First-principles data

magnesium vanadium oxide (Mg<sub>6</sub>VO<sub>7</sub>) (space group R-3), start: HSE06 by DFT (HSE06) => energy gap E<sub>g</sub> of the HSE06 starting point for one-shot GW 3.31 eV